Computed values

compound & case & functional & remark & result \\
\hline
glassy InGaZnO$_4$ & O atom (bonded to 1 In, 1 Ga and 1 Zn; 3.17 Å from the defect) at interstitial H (charge +1; as a hydroxyl; nearest metals Ga at 2.5 Å, Zn at 2.5 Å, Zn at 2.5 Å, Zn at 2.6 Å and Ga at 3.0 Å) & LAK on r2SCAN geometries & such values missed their lab check; a learned potential made the glass & NQCC C_Q for ¹⁷O 3.77 MHz \\
a-In–Ga–Zn–O with cation ratio In:Ga:Zn = 2:1:1 & O atom (bonded to 2 In and 1 Ga; 3.45 Å from the defect) at interstitial H (charge -1; as a hydroxyl; nearest metals In at 2.5 Å, In at 2.7 Å, Zn at 2.8 Å, Zn at 2.8 Å and In at 2.9 Å) & HSE06 on r2SCAN geometries & such values missed their lab check; a learned potential made the glass; the structure isn't a minimum in HSE06; metals trap two of the electrons, and in HSE06 such forms are almost never as stable as charge +1; includes a lasting rearrangement of the glass & NQCC C_Q for ¹⁷O 5.24 MHz \\
amorphous In-Ga-Zn oxide (In:Ga:Zn = 3:1:1) & O atom (bonded to 4 In at 2.10 to 2.35 Å), defect-free, quenched sample 2 & r2SCAN with semicore states & such values missed their lab check; a learned potential made the glass & NQCC C_Q for ¹⁷O 3.16 MHz \\
amorphous indium zinc oxide with an atomic In:Zn ratio of 1:3 & O atom (bonded to 4 Zn; 3.96 Å from the defect) at an O vacancy (charge 0; the missing O was bonded to 1 In and 3 Zn; nearest metals Zn at 1.6 Å, Zn at 1.8 Å, In at 1.9 Å, Zn at 3.1 Å and Zn at 3.2 Å) & LAK on r2SCAN geometries & such values missed their lab check; a learned potential made the glass; it may ionize in a larger cell & NQCC C_Q for ¹⁷O 2.00 MHz \\
a-In–Ga–Zn–O with cation ratio In:Ga:Zn = 4:2:3 & O atom (bonded to 3 In and 1 Zn; 3.38 Å from the defect) at an O vacancy holding two H (charge +2; as one H on metal and a hydroxyl; the missing O was bonded to 1 In, 1 Ga and 2 Zn; nearest metals Ga at 1.8 Å, Zn at 2.1 Å, In at 2.5 Å, Zn at 2.9 Å and Zn at 3.5 Å) & LAK on r2SCAN geometries & such values missed their lab check; a learned potential made the glass & NQCC C_Q for ¹⁷O 2.26 MHz \\
amorphous gallium zinc oxide with an atomic Ga:Zn ratio of 1:5 & O atom (bonded to 1 Ga and 3 Zn; 2.52 Å from the defect) at interstitial H (charge -1; as a hydroxyl; nearest metals Zn at 2.4 Å, Zn at 2.4 Å, Zn at 2.4 Å, Ga at 2.9 Å and Zn at 2.9 Å) & HSE06 on r2SCAN geometries & such values missed their lab check; a learned potential made the glass; metals trap two of the electrons, and in HSE06 such forms are almost never as stable as charge +1 & NQCC C_Q for ¹⁷O 3.25 MHz \\
a-In–Ga–Zn–O with cation ratio In:Ga:Zn = 4:1:1 & O atom (bonded to 2 In and 1 Ga; 2.68 Å from the defect) at interstitial H (charge -1; as H on metal; nearest metals In at 1.9 Å, In at 2.0 Å, Ga at 2.8 Å, In at 3.0 Å and In at 3.1 Å) & HSE06 on r2SCAN geometries & such values missed their lab check; a learned potential made the glass; usually not the lowest form at this charge & NQCC C_Q for ¹⁷O 5.30 MHz \\
amorphous Ga-Zn oxide (Ga:Zn = 5:1) & O atom (bonded to 2 Ga and 1 Zn at 1.83 to 1.99 Å) (the higher in coupling of 2 such), defect-free, quenched sample 2 & LAK on r2SCAN geometries & such values missed their lab check; a learned potential made the glass & NQCC C_Q for ¹⁷O 5.19 MHz \\
a-In–Ga–Zn–O with cation ratio In:Ga:Zn = 5:1:6 & O atom (bonded to 1 In and 2 Zn; to 1 In and 3 Zn without the defect; 2.73 Å from the defect) at an O vacancy (charge +2; the missing O was bonded to 1 In, 1 Ga and 2 Zn; nearest metals In at 2.2 Å, Zn at 2.6 Å, Zn at 2.8 Å, Ga at 2.9 Å and Zn at 3.0 Å) & HSE06 on r2SCAN geometries & such values missed their lab check; a learned potential made the glass; the structure isn't a minimum in HSE06 & NQCC C_Q for ¹⁷O 5.02 MHz \\
a-In–Ga–Zn–O with cation ratio In:Ga:Zn = 1:3:6 & O atom (bonded to 1 Ga and 3 Zn; 2.01 Å from the defect) at an O vacancy (charge +2; the missing O was bonded to 1 Ga and 2 Zn; nearest metals Zn at 1.9 Å, Ga at 2.4 Å, Zn at 2.5 Å, Ga at 2.8 Å and Zn at 3.6 Å) & HSE06 on r2SCAN geometries & such values missed their lab check; a learned potential made the glass & NQCC C_Q for ¹⁷O 4.85 MHz \\
amorphous In-Zn oxide (In:Zn = 2:1) & O atom (neighbours In at 2.11 Å (which has 6 O), In at 2.20 Å (6 O), In at 2.22 Å (6 O), In at 2.58 Å (4 O); 2.79 Å from the defect) at an O vacancy holding one H (charge +1; as H on metal; the missing O was bonded to 3 In; nearest metals In at 2.0 Å, In at 2.1 Å, In at 2.8 Å, In at 3.3 Å and In at 3.7 Å) & r²SCAN & such values missed their lab check; a learned potential made the glass & NQCC C_Q for ¹⁷O -1.61 MHz; EFG tensor asymmetry 0.61 \\
amorphous gallium zinc oxide with an atomic Ga:Zn ratio of 1:2 & O atom (bonded to 1 Ga and 3 Zn; 3.27 Å from the defect) at an O vacancy (charge 0; the missing O was bonded to 4 Zn; nearest metals Zn at 1.5 Å, Zn at 1.5 Å, Zn at 1.8 Å, Ga at 2.9 Å and Zn at 3.0 Å) & r²SCAN & such values missed their lab check; a learned potential made the glass; the sign means little, as η is near 1 & NQCC C_Q for ¹⁷O 3.31 MHz; EFG tensor asymmetry 0.93 \\
a-In–Ga–Zn–O with cation ratio In:Ga:Zn = 1:1:2 & O atom (bonded to 2 Ga and 1 Zn; 3.98 Å from the defect) at interstitial H (charge -1; as H on metal; nearest metals Zn at 1.7 Å, Zn at 1.7 Å, Ga at 2.5 Å, Zn at 3.0 Å and Ga at 3.2 Å) & r²SCAN & such values missed their lab check; a learned potential made the glass; usually not the lowest form at this charge & NQCC C_Q for ¹⁷O 4.15 MHz; EFG tensor asymmetry 0.15 \\
a-In–Ga–Zn–O with cation ratio In:Ga:Zn = 3:1:2 & O atom (bonded to 2 In and 2 Zn; 3.14 Å from the defect) at an O vacancy holding two H (charge 0; as two H on metals; the missing O was bonded to 4 In; nearest metals In at 1.9 Å, In at 2.2 Å, In at 2.4 Å, In at 2.4 Å and Ga at 3.4 Å) & r²SCAN & such values missed their lab check; a learned potential made the glass & NQCC C_Q for ¹⁷O 2.07 MHz; EFG tensor asymmetry 0.22 \\
amorphous In-Zn oxide (In:Zn = 1:1) & O atom (bonded to 1 In and 3 Zn; 3.39 Å from the defect) at an O vacancy (charge 0; the missing O was bonded to 4 In; nearest metals In at 1.9 Å, In at 2.1 Å, In at 2.2 Å, In at 2.4 Å and Zn at 3.5 Å) & LAK on r2SCAN geometries & such values missed their lab check; a learned potential made the glass; it may ionize in a larger cell & NQCC C_Q for ¹⁷O -0.90 MHz \\
a-In–Ga–Zn–O with cation ratio In:Ga:Zn = 1:3:2 & O atom (bonded to 1 In, 1 Ga and 1 Zn; 3.40 Å from the defect) at an O vacancy holding one H (charge +1; as H on metal; the missing O was bonded to 2 In, 1 Ga and 1 Zn; nearest metals Ga at 1.7 Å, In at 2.1 Å, In at 2.6 Å, Zn at 2.6 Å and Ga at 3.7 Å) & r²SCAN & such values missed their lab check; a learned potential made the glass & NQCC C_Q for ¹⁷O 4.96 MHz; EFG tensor asymmetry 0.33 \\
amorphous In-Ga-Zn oxide (In:Ga:Zn = 3:2:1) & O atom (bonded to 2 In, 1 Ga and 1 Zn; 4.00 Å from the defect) at interstitial H (charge -1; as H on metal; nearest metals Ga at 1.8 Å, In at 2.0 Å, Zn at 2.4 Å, In at 2.5 Å and Ga at 2.8 Å) & HSE06 on r2SCAN geometries & such values missed their lab check; a learned potential made the glass; usually not the lowest form at this charge; includes a lasting rearrangement of the glass & NQCC C_Q for ¹⁷O 1.93 MHz \\